DFT results

r²SCANh gives FrCsAt2 [P4/mmm] a ΔE_mix vs. Pm-3m FrAt and Pm-3m CsAt of 0.915 meV per atom.